DFT results

crystal; symmetry; system; theory; remark; isotropic ¹³⁹La hyperfine coupling a [MHz]; axial ¹³⁹La hyperfine coupling b (A∥ = a + 2b) [MHz]
hexagonal La2O3; P-3m1; F on O's site next to Zr on La's site, charge -1, spin 1/2, on the O site with 6 La at a mean 2.73 Å, about C1 symmetry, nucleus: La with 7 O at 2.31 to 2.74 Å, 3.85 Å from the atom with the most spin; r2SCAN on HSE06 geometries; "the cell is far too small for this state; the isotropic part lacks core polarization"; 22.0; -0.40